formula & space group & method & energy of formation [eV/atom] \\
\hline
barium hexaselenohypodiphosphate (Ba$_{2}$P$_{2}$Se$_{6}$) & R$\bar{3}$, rhombohedral & r2SCAN+rVV10 & -1.17 \\
GaAuCa & Pnma, orthorhombic & DFT-r2SCAN & -0.77 \\
BiErK$_{2}$Te$_{4}$ & P2/m, monoclinic & r2SCAN+rVV10 & -1.18 \\
EuNd$_{3}$O$_{4}$Cl$_{4}$ & Pmm2, orthorhombic & DFT-r2SCAN & -3.26 \\
CaTcF6 & P312 & DFT-r2SCAN & -3.15 \\
Zn$_{7}$Pd$_{4}$La$_{3}$ & C2/m, monoclinic & DFT-r2SCAN & -0.61 \\
Ca5Pt2Au & I4/mcm & DFT-r2SCAN & -0.84 \\
Ga$_{5}$Ag$_{3}$Sr$_{2}$ & P$\bar{4}$m2, tetragonal & DFT-r2SCAN & -0.34 \\